Simulation summary

Ga₂Al₄AsSb₅ (space group P3m1, #156) by PBEsol => formation enthalpy -0.15 eV atom⁻¹
HfWMo₂S₈ (space group C2, #5) by r2SCAN+rVV10 => formation enthalpy -1.10 eV atom⁻¹